Relaxed structures from a DFT study of O on N's site next to S on N's site in BN (F-43m)

They can include metastable forms and reference structures, such as a clean host or a free molecule. Learned potentials proposed many of the starting structures, and made any amorphous part.

A periodic cell (B128N126OS, charge +2), relaxed in HSE06:
256
Lattice="-7.1926 7.1926 7.1926 7.1926 -7.1926 7.1926 7.1926 7.1926 -7.1926" pbc="T T T"
B 5.399 7.197 -5.39
N 4.497 4.498 -4.492
N 8.092 4.494 -4.495
N 6.295 6.293 -4.493
N 4.494 8.095 -4.492
B 3.595 3.599 -3.593
B 7.193 3.597 -3.595
B 5.394 5.391 -3.591
B 8.995 5.385 -3.6
B 3.593 7.194 -3.589
B 7.193 7.17 -3.597
B 5.372 8.991 -3.596
N 4.493 2.699 -2.699
N 8.09 2.698 -2.697
N 11.686 2.696 -2.695
N 6.292 4.495 -2.696
N 9.89 4.494 -2.698
N 4.484 6.284 -2.693
N 8.092 6.289 -2.697
N 2.697 8.093 -2.695
N 6.26 8.06 -2.686
B 7.192 1.805 -1.801
B 10.788 1.802 -1.796
B 5.393 3.596 -1.799
B 8.988 3.596 -1.799
B 3.588 5.388 -1.795
B 7.189 5.386 -1.794
B 1.796 7.193 -1.797
B 5.364 7.162 -1.787
B 3.586 8.988 -1.792
N 0.9 0.899 -0.9
N 8.092 0.901 -0.899
N 11.689 0.903 -0.897
N 2.697 2.696 -0.901
N 6.296 2.697 -0.903
N 9.886 2.698 -0.901
N 4.492 4.492 -0.898
N 8.09 4.494 -0.899
N 2.693 6.291 -0.898
N 6.285 6.283 -0.891
N 4.484 8.085 -0.89
N 2.695 9.889 -0.898
B 7.199 0.012 -0.001
B 10.803 0.017 0.013
B 1.802 1.794 -0.009
B 5.402 1.798 -0.01
B 8.992 1.806 0.002
B 3.598 3.593 -0.006
B 7.192 3.595 0
B 10.781 3.599 -0.007
B 1.794 5.396 -0.006
B 5.388 5.384 0.006
B 8.987 5.389 0.002
B 3.584 7.185 0.008
B 7.182 7.158 0.032
B 1.793 8.99 0.001
B 5.354 8.972 0.038
B 0.002 10.79 0
B 3.584 10.785 0.004
B 1.798 12.58 -0.007
N 8.097 -0.897 0.901
N 11.693 -0.893 0.905
N -0.898 0.901 0.898
N 2.706 0.891 0.888
N 6.3 0.895 0.893
N 9.892 0.904 0.903
N 0.899 2.698 0.894
N 4.507 2.693 0.887
N 8.092 2.697 0.899
N 11.677 2.701 0.889
N 2.696 4.494 0.896
N 6.292 4.491 0.902
N 9.885 4.497 0.897
N 0.895 6.305 0.888
N 4.489 6.288 0.905
N 8.088 6.282 0.911
N 2.691 8.09 0.903
N 6.283 8.083 0.913
N 0.898 9.89 0.899
N 4.481 9.885 0.913
N -0.895 11.69 0.902
N 2.697 11.684 0.897
N 0.902 13.476 0.889
B 7.199 -1.799 1.81
B 10.803 -1.785 1.815
B 1.808 -0.03 1.768
B 5.405 -0.007 1.791
B 8.999 0.014 1.812
B 0 1.798 1.775
B 3.628 1.787 1.766
B 7.197 1.799 1.797
B 10.786 1.805 1.799
B 1.801 3.597 1.772
B 5.401 3.592 1.795
B 8.988 3.598 1.799
B -0.011 5.426 1.763
B 3.594 5.391 1.798
B 7.19 5.386 1.806
B 1.792 7.197 1.795
B 5.384 7.182 1.811
B -0.003 8.996 1.796
B 3.583 8.986 1.81
B -1.79 10.793 1.805
B 1.796 10.786 1.799
B 0.004 12.583 1.797
N 8.092 -2.697 2.699
N 2.706 -0.91 2.689
N 6.3 -0.905 2.693
N 9.892 -0.895 2.702
N 0.908 0.869 2.667
N 4.509 0.889 2.687
N 8.094 0.9 2.698
N -0.933 2.709 2.666
N 2.732 2.689 2.664
N 6.296 2.694 2.695
N 9.889 2.7 2.698
N 0.89 4.53 2.663
N 4.497 4.494 2.699
N 8.09 4.493 2.7
N -0.91 6.307 2.688
N 2.693 6.294 2.701
N 6.291 6.29 2.703
N 0.895 8.093 2.697
N 4.489 8.089 2.704
N -0.898 9.893 2.699
N 2.692 9.888 2.702
B 1.935 1.667 3.464
B -0.129 3.729 3.459
B 7.192 -3.599 3.603
B 5.402 -1.808 3.596
B 8.992 -1.796 3.604
B 3.628 -0.032 3.585
B 7.197 -0.001 3.597
B 5.406 1.792 3.59
B 8.99 1.801 3.599
B 3.625 3.591 3.588
B 7.195 3.594 3.597
B 10.778 3.603 3.593
B -1.839 5.433 3.577
B 1.797 5.415 3.587
B 5.4 5.394 3.6
B 8.986 5.396 3.596
B -0.013 7.212 3.582
B 3.596 7.196 3.601
B 7.19 7.19 3.601
B -1.803 8.999 3.593
B 1.794 8.994 3.599
B 5.39 8.987 3.604
B 3.594 10.785 3.599
N 8.09 -4.495 4.496
N 6.296 -2.701 4.495
N 9.886 -2.699 4.496
N 4.507 -0.911 4.491
N 8.092 -0.899 4.495
N 2.732 0.866 4.487
N 6.296 0.897 4.492
N -2.7 2.701 4.499
S 0.891 2.697 4.495
N 4.501 2.696 4.494
N 8.092 2.697 4.495
N -0.93 4.534 4.491
N 2.727 4.53 4.51
N 6.295 4.495 4.497
N -2.712 6.308 4.491
N 0.895 6.295 4.499
N 4.504 6.303 4.501
N -0.903 8.096 4.492
N 2.694 8.09 4.5
B -0.06 5.473 5.334
B 7.193 -5.393 5.395
B 5.393 -3.597 5.394
B 8.988 -3.597 5.394
B 3.598 -1.804 5.391
B 7.192 -1.798 5.393
B 1.801 -0.026 5.394
B 5.401 -0.003 5.39
B 3.625 1.791 5.389
B 7.195 1.799 5.392
B -1.83 3.601 5.399
B 5.407 3.599 5.397
B 8.987 3.595 5.393
B -3.608 5.399 5.39
B 3.635 5.423 5.405
B 7.195 5.395 5.395
B -1.811 7.208 5.383
B 1.799 7.209 5.401
B 5.403 7.2 5.398
B -3.599 8.994 5.39
B -0.129 1.661 5.527
B 1.959 3.701 5.499
N 6.292 -4.494 6.293
N 4.492 -2.696 6.29
N 8.09 -2.697 6.292
N 2.696 -0.902 6.292
N 6.292 -0.896 6.289
N 0.89 0.865 6.328
N 4.497 0.901 6.292
N 8.09 0.902 6.291
N -0.93 2.693 6.332
N 2.727 2.712 6.328
N 6.295 2.699 6.293
N -2.702 4.495 6.293
O 0.932 4.526 6.324
N 4.508 4.503 6.301
N 8.092 4.493 6.291
N -4.496 6.292 6.289
N -0.894 6.29 6.289
N 2.701 6.3 6.303
N 6.297 6.297 6.295
N -2.695 8.091 6.288
B 5.394 -5.389 7.189
B 7.189 -3.592 7.184
B 5.388 -1.792 7.182
B 3.594 0 7.189
B 7.19 0.008 7.184
B 1.797 1.789 7.213
B 5.4 1.802 7.192
B 3.635 3.607 7.221
B -1.806 5.391 7.189
B 5.408 5.402 7.2
B -7.189 7.192 7.188
B -3.593 7.187 7.182
B -0.06 3.536 7.271
B 1.857 5.464 7.262
N 6.285 -2.689 8.081
N 4.489 -0.893 8.086
N 2.693 0.903 8.092
N 6.291 0.905 8.088
N 0.895 2.701 8.093
N 4.504 2.703 8.101
N -0.894 4.491 8.088
N 2.701 4.505 8.098
N -2.69 6.286 8.084
B 5.364 -3.585 8.96
B 3.584 -1.79 8.983
B 1.792 -0.003 8.995
B 5.384 0.013 8.98
B -0.013 1.784 9.01
B 3.596 1.803 8.994
B -1.811 3.585 9.006
B 1.799 3.603 9.007
B -3.593 5.384 8.985
N 4.484 -2.688 9.883
N 2.691 -0.895 9.888
N 0.895 0.899 9.891
N 4.489 0.906 9.887
N -0.903 2.694 9.894
N 2.694 2.702 9.888
N -2.695 4.49 9.889
B 3.583 0.012 10.784
B 1.794 1.801 10.792
N 2.695 -2.696 11.687
N 0.898 -0.899 11.688
N -0.898 0.901 11.691
N 2.692 0.904 11.686
B 1.796 0.001 12.584

A periodic cell (B128N126OS), relaxed in HSE06:
256
Lattice="-7.1926 7.1926 7.1926 7.1926 -7.1926 7.1926 7.1926 7.1926 -7.1926" pbc="T T T"
N 8.087 6.292 -6.293
B 7.189 5.408 -5.388
B 5.395 7.196 -5.394
N 4.492 4.494 -4.487
N 8.095 4.528 -4.454
N 6.29 6.294 -4.492
N 4.5 8.092 -4.498
B 3.588 3.595 -3.582
B 5.394 5.398 -3.584
B 7.194 3.639 -3.523
N 8.102 2.709 -2.658
N 6.29 4.525 -2.655
N 4.495 6.294 -2.696
N 4.47 2.719 -2.639
B 3.581 1.801 -1.775
B 7.195 1.801 -1.765
B 10.804 1.797 -1.775
B 1.793 3.595 -1.794
B 5.386 3.611 -1.765
B 8.996 3.602 -1.775
B 3.595 5.391 -1.797
B 7.191 5.41 -1.775
B 5.399 7.193 -1.797
B 3.614 8.985 -1.823
N 0.898 0.899 -0.898
N 4.486 0.897 -0.884
N 8.097 0.896 -0.879
N 11.697 0.899 -0.886
N 2.684 2.7 -0.885
N 6.29 2.703 -0.879
N 9.893 2.693 -0.888
N 4.489 4.505 -0.882
N 8.087 4.499 -0.888
N 2.696 6.289 -0.907
N 6.293 6.303 -0.886
N 4.498 8.088 -0.903
N 2.706 9.874 -0.921
B 1.886 8.855 -0.113
B 3.59 -0.001 0.005
B 7.193 -0.006 0.009
B 10.791 0.003 0.01
B 1.788 1.802 0.006
B 5.388 1.799 0.009
B 8.993 1.799 0.01
B 3.585 3.602 0.008
B 7.193 3.599 0.01
B 1.786 5.401 -0.005
B 5.397 5.397 0.01
B 3.615 7.169 -0.003
B 3.599 10.78 0.001
B 1.789 12.591 0.001
N 4.493 -0.9 0.902
N 11.683 -0.894 0.903
N -0.898 0.899 0.901
N 2.689 0.899 0.901
N 6.291 0.897 0.903
N 9.893 0.9 0.904
N 0.892 2.702 0.902
N 4.487 2.701 0.903
N 8.088 2.694 0.904
N 2.684 4.506 0.901
N 6.294 4.499 0.904
N 9.874 4.48 0.896
N 0.869 6.324 0.892
N 4.5 6.289 0.903
N 2.72 8.059 0.897
N 4.493 9.885 0.899
S 0.783 9.774 0.965
B 3.606 -1.788 1.804
B 1.793 0.004 1.8
B 5.393 -0.001 1.796
B 8.994 -0.003 1.796
B -0.004 1.803 1.799
B 3.588 1.801 1.796
B 7.192 1.798 1.795
B 10.794 1.803 1.797
B -1.797 3.61 1.797
B 1.786 3.603 1.799
B 5.391 3.601 1.796
B 8.992 3.598 1.791
B -0.014 5.413 1.801
B 3.591 5.395 1.8
B 7.197 5.401 1.797
B 1.793 7.189 1.823
B 5.397 7.193 1.799
B 3.609 8.988 1.804
B -1.802 10.784 1.823
B 1.88 10.871 1.922
B -1.381 7.61 2.035
B -0.203 8.789 2.279
N 2.694 -0.895 2.697
N 6.293 -0.904 2.689
N 9.893 -0.905 2.692
N 0.891 0.9 2.694
N 4.489 0.899 2.689
N 8.094 0.897 2.69
N -0.898 2.7 2.698
N 2.686 2.701 2.69
N 6.291 2.7 2.69
N 9.894 2.7 2.693
N -2.69 4.507 2.691
N 0.896 4.504 2.699
N 4.489 4.5 2.692
N 8.094 4.5 2.693
N -0.848 6.32 2.727
N 2.695 6.29 2.706
N 6.293 6.299 2.695
N -2.671 8.144 2.727
N 4.495 8.089 2.7
N 2.73 9.894 2.739
N 0.979 8.062 2.849
N -0.929 9.971 2.849
B 3.62 -3.593 3.623
B 1.801 -1.774 3.623
B 5.395 -1.805 3.589
B 8.992 -1.809 3.584
B -0.003 0.004 3.599
B 3.589 0.001 3.589
B 7.193 -0.008 3.579
B 10.795 -0.003 3.587
B -1.793 1.802 3.592
B 1.787 1.8 3.588
B 5.386 1.799 3.579
B 8.997 1.798 3.58
B -0.004 3.602 3.597
B 3.584 3.598 3.584
B 7.192 3.604 3.58
B -1.795 5.418 3.579
B 1.797 5.387 3.61
B 5.39 5.401 3.587
B -3.574 7.197 3.579
B 3.599 7.192 3.608
B 0.043 7.154 3.684
B -1.838 9.035 3.684
B 1.841 8.993 3.669
N 4.506 -4.503 4.503
N 2.698 -2.696 4.502
N 6.294 -2.717 4.475
N 9.886 -2.698 4.497
N 0.891 -0.887 4.503
N 4.486 -0.908 4.475
N 8.094 -0.918 4.467
N -0.899 0.901 4.496
N 2.677 0.9 4.475
N 6.287 0.894 4.469
N 9.897 0.893 4.477
N -2.691 2.699 4.487
N 0.896 2.699 4.495
N 4.475 2.7 4.467
N 8.091 2.698 4.478
N -0.898 4.501 4.498
N 2.696 4.492 4.497
N 6.286 4.503 4.477
N -2.693 6.299 4.497
N 4.495 6.294 4.497
N -4.49 8.093 4.498
N -0.897 8.095 4.548
N 2.726 8.089 4.538
N 0.92 6.268 4.553
B 8.997 -0.031 5.347
B 7.187 1.793 5.346
B 5.363 3.603 5.347
B 7.193 -5.392 5.397
B 5.395 -3.604 5.394
B 3.591 -1.803 5.396
B 7.184 -1.827 5.362
B 1.79 0.001 5.394
B 5.376 -0.018 5.359
B 0.001 1.799 5.397
B 3.567 1.79 5.362
B -1.796 3.599 5.391
B 1.797 3.592 5.399
B 8.987 3.593 5.376
B -3.595 5.396 5.39
B 0.002 5.379 5.417
B 3.592 5.394 5.395
B 7.186 5.413 5.37
B -1.801 7.19 5.414
B 1.812 7.185 5.428
B 5.394 7.198 5.395
N 6.286 -0.95 6.223
N 4.444 0.892 6.223
N 8.094 0.854 6.223
N 6.248 2.7 6.223
N 6.296 -4.495 6.296
N 4.491 -2.721 6.271
N 8.087 -2.697 6.29
N 2.673 -0.903 6.271
N 0.899 0.902 6.296
N -0.9 2.696 6.294
N 2.697 2.693 6.29
N -2.703 4.491 6.296
N 0.901 4.483 6.307
N 4.49 4.495 6.285
N 8.075 4.505 6.272
N -4.5 6.289 6.296
N -0.902 6.285 6.309
N 2.706 6.288 6.31
N 6.289 6.297 6.29
B 7.163 -0.061 7.081
B 5.333 1.769 7.081
B 7.056 3.685 7.08
B 7.189 -7.188 7.191
B 5.398 -5.39 7.199
B 3.594 -3.595 7.193
B 7.183 -3.587 7.198
B 1.799 -1.8 7.193
B 5.353 -1.795 7.192
B 0.004 0.005 7.199
B 3.599 -0.041 7.192
B -1.794 1.795 7.191
B 1.807 1.79 7.198
B 0.003 3.587 7.199
B 3.603 3.585 7.188
B -1.8 5.389 7.198
B 1.804 5.384 7.201
B 5.37 5.414 7.189
O 6.142 0.748 7.725
N 4.433 -0.961 8.012
N 4.499 -4.493 8.094
N 6.289 -2.688 8.093
N 0.901 -0.895 8.094
N -0.9 0.901 8.094
N 2.706 0.895 8.093
N 0.903 2.69 8.094
N 4.525 2.668 8.085
N -4.492 4.5 8.102
N -0.9 4.488 8.094
N 2.708 4.483 8.094
N 6.26 4.519 8.09
N 0.903 6.286 8.095
B 3.617 -1.777 8.947
B 1.811 0.002 8.99
B 0.004 1.794 8.992
B 3.615 1.784 8.994
B -1.795 3.592 8.992
B 1.804 3.585 8.991
B 0.002 5.386 8.989
B 3.597 5.39 8.993
N 2.708 -0.891 9.883
N 0.902 0.901 9.89
N -0.899 2.69 9.886
N 2.705 2.694 9.892
N -2.694 4.493 9.89
N 0.903 4.485 9.882
B 3.605 -3.585 10.776
B 1.809 -1.789 10.776
B 0.003 0.006 10.784
B -1.795 1.796 10.792
B 1.804 1.795 10.79
B 0.001 3.585 10.781
N 2.698 -2.696 11.685
N 0.9 -0.892 11.68
N -0.898 0.899 11.689
N 0.9 2.695 11.688
B 1.8 0.003 12.583

A periodic cell (B128N126OS, charge +2), relaxed in DD-r2SCAN (22.4% exact exchange):
256
Lattice="-7.1836 7.1836 7.1836 7.1836 -7.1836 7.1836 7.1836 7.1836 -7.1836" pbc="T T T"
B 5.393 7.189 -5.382
N 4.491 4.493 -4.486
N 8.082 4.489 -4.489
N 6.287 6.286 -4.487
N 4.489 8.086 -4.485
B 3.591 3.595 -3.588
B 7.184 3.593 -3.59
B 10.773 3.588 -3.588
B 5.387 5.385 -3.586
B 8.984 5.379 -3.595
B 3.589 7.186 -3.584
B 7.184 7.161 -3.591
B 5.366 8.981 -3.59
N 4.487 2.696 -2.695
N 8.08 2.695 -2.693
N 11.671 2.693 -2.691
N 6.285 4.49 -2.692
N 9.877 4.488 -2.694
N 4.479 6.277 -2.689
N 8.082 6.282 -2.693
N 2.694 8.084 -2.69
N 6.253 8.051 -2.681
B 3.589 1.799 -1.8
B 7.183 1.803 -1.798
B 10.774 1.8 -1.792
B 5.386 3.592 -1.796
B 8.977 3.592 -1.796
B 3.584 5.381 -1.792
B 7.18 5.379 -1.791
B 1.794 7.185 -1.794
B 5.358 7.153 -1.784
B 3.581 8.977 -1.788
N 0.899 0.899 -0.898
N 8.082 0.9 -0.897
N 11.675 0.902 -0.894
N 2.694 2.693 -0.899
N 6.288 2.694 -0.901
N 9.874 2.696 -0.899
N 4.487 4.487 -0.896
N 8.08 4.489 -0.897
N 2.69 6.284 -0.896
N 6.278 6.275 -0.888
N 4.478 8.075 -0.887
N 2.691 9.877 -0.896
N 0.898 11.671 -0.9
B 7.19 0.012 0
B 10.79 0.018 0.014
B 1.8 1.792 -0.009
B 5.396 1.796 -0.009
B 8.981 1.804 0.003
B 3.594 3.589 -0.006
B 7.183 3.591 0.001
B 10.768 3.595 -0.006
B 1.792 5.39 -0.005
B 5.381 5.378 0.007
B 8.976 5.382 0.003
B 7.173 7.149 0.032
B 3.58 7.176 0.009
B 1.791 8.98 0.002
B 5.347 8.961 0.039
B 0.003 10.777 0.001
B 3.58 10.771 0.005
B 1.796 12.565 -0.006
N 8.088 -0.896 0.901
N 11.679 -0.891 0.905
N -0.896 0.901 0.898
N 2.703 0.89 0.887
N 6.293 0.894 0.892
N 9.88 0.904 0.903
N 0.899 2.695 0.894
N 4.502 2.69 0.886
N 8.082 2.694 0.899
N 11.663 2.699 0.889
N 2.693 4.489 0.896
N 6.284 4.486 0.902
N 9.873 4.492 0.896
N 0.894 6.298 0.887
N 4.483 6.28 0.905
N 8.077 6.275 0.91
N 2.688 8.08 0.903
N 6.275 8.073 0.913
N 0.897 9.878 0.899
N 4.476 9.873 0.913
N -0.894 11.676 0.902
N 2.694 11.669 0.897
N 0.901 13.46 0.889
B 7.19 -1.797 1.809
B 10.79 -1.782 1.814
B 1.806 -0.029 1.767
B 5.399 -0.007 1.789
B 8.988 0.015 1.811
B 0 1.796 1.774
B 3.624 1.785 1.764
B 7.188 1.797 1.795
B 10.773 1.804 1.798
B 1.799 3.592 1.77
B 5.395 3.587 1.793
B 8.977 3.594 1.797
B -0.011 5.42 1.762
B 3.59 5.385 1.797
B 7.181 5.379 1.805
B 1.79 7.189 1.794
B 5.378 7.174 1.81
B -0.003 8.985 1.794
B 3.578 8.975 1.809
B -1.787 10.78 1.804
B 1.793 10.773 1.798
B 0.004 12.568 1.796
N 8.082 -2.693 2.697
N 2.703 -0.909 2.686
N 6.293 -0.904 2.69
N 9.88 -0.893 2.7
N 0.908 0.868 2.664
N 4.504 0.888 2.684
N 8.084 0.899 2.696
N -0.931 2.707 2.664
N 2.729 2.685 2.662
N 6.288 2.691 2.693
N 9.877 2.697 2.696
N 0.889 4.525 2.661
N 4.491 4.488 2.697
N 8.08 4.488 2.698
N -0.909 6.3 2.685
N 2.69 6.287 2.699
N 6.283 6.282 2.7
N 0.894 8.084 2.695
N 4.483 8.079 2.702
N -0.897 9.881 2.696
N 2.689 9.875 2.7
B 1.932 1.665 3.461
B -0.128 3.725 3.456
B 7.183 -3.594 3.6
B 5.396 -1.805 3.592
B 8.981 -1.793 3.6
B 3.624 -0.032 3.581
B 7.188 -0.001 3.593
B 5.4 1.789 3.586
B 8.98 1.799 3.595
B 3.621 3.587 3.585
B 7.186 3.59 3.593
B 10.765 3.599 3.59
B -1.837 5.427 3.573
B 1.795 5.409 3.583
B 5.394 5.388 3.597
B 8.975 5.39 3.592
B -0.013 7.204 3.577
B 3.591 7.188 3.598
B 7.181 7.182 3.598
B -1.801 8.988 3.589
B 1.791 8.983 3.595
B 5.383 8.976 3.6
N 8.08 -4.489 4.491
N 6.288 -2.697 4.49
N 9.874 -2.695 4.492
N 4.502 -0.91 4.486
N 8.082 -0.897 4.491
N 2.729 0.865 4.481
N 6.288 0.897 4.487
N -2.696 2.698 4.494
S 0.89 2.695 4.491
N 4.496 2.693 4.489
N 8.082 2.694 4.49
N -0.928 4.529 4.486
N 2.724 4.524 4.506
N 6.287 4.49 4.492
N -2.708 6.3 4.485
N 0.893 6.288 4.494
N 4.499 6.296 4.496
N -0.901 8.086 4.487
N 2.69 8.08 4.495
B -0.061 5.468 5.327
B 7.184 -5.386 5.389
B 5.386 -3.592 5.388
B 8.977 -3.592 5.388
B 3.594 -1.802 5.385
B 7.183 -1.795 5.387
B 1.799 -0.026 5.388
B 5.395 -0.003 5.384
B 3.621 1.788 5.383
B 7.186 1.797 5.386
B -1.828 3.597 5.393
B 5.401 3.595 5.391
B 8.976 3.591 5.388
B -3.604 5.393 5.384
B 3.631 5.417 5.399
B 7.186 5.388 5.389
B -1.809 7.2 5.377
B 1.797 7.201 5.395
B 5.396 7.191 5.392
B -0.128 1.66 5.521
B 1.957 3.697 5.493
N 6.285 -4.488 6.286
N 4.487 -2.692 6.283
N 8.08 -2.693 6.285
N 2.693 -0.9 6.285
N 6.284 -0.894 6.282
N 0.889 0.865 6.321
N 4.491 0.901 6.284
N 8.08 0.901 6.284
N -0.928 2.69 6.325
N 2.724 2.71 6.321
N 6.287 2.696 6.286
N -2.699 4.49 6.286
O 0.933 4.521 6.317
N 4.502 4.498 6.294
N -4.49 6.284 6.282
N -0.892 6.282 6.282
N 2.698 6.293 6.297
N 6.29 6.289 6.288
N -2.691 8.081 6.281
B 5.387 -5.382 7.181
B 7.18 -3.587 7.175
B 5.381 -1.789 7.174
B 3.59 0.001 7.181
B 7.181 0.009 7.175
B 1.795 1.787 7.205
B 5.394 1.8 7.184
B 3.631 3.603 7.213
B -1.804 5.384 7.18
B 5.402 5.396 7.192
B -7.18 7.183 7.18
B -3.588 7.178 7.174
B -0.061 3.531 7.264
B 1.855 5.458 7.254
N 6.278 -2.684 8.071
N 4.483 -0.891 8.076
N 2.69 0.902 8.083
N 6.283 0.904 8.078
N 0.893 2.698 8.084
N 4.499 2.7 8.092
N -0.892 4.485 8.079
N 2.698 4.501 8.089
N -2.686 6.278 8.074
B 5.358 -3.58 8.949
B 3.58 -1.787 8.972
B 1.79 -0.002 8.985
B 5.378 0.014 8.97
B -0.013 1.781 9
B 3.591 1.802 8.984
B -1.809 3.58 8.996
B 1.797 3.599 8.997
B -3.588 5.377 8.974
N 4.478 -2.683 9.872
N 2.688 -0.893 9.876
N 0.894 0.899 9.88
N 4.483 0.906 9.875
N -0.901 2.691 9.882
N 2.69 2.699 9.876
N -2.691 4.484 9.877
B 3.578 0.013 10.771
B 1.791 1.799 10.779
N 2.691 -2.692 11.673
N 0.897 -0.897 11.674
N -0.897 0.9 11.677
N 2.689 0.903 11.672
B 1.793 0.001 12.569
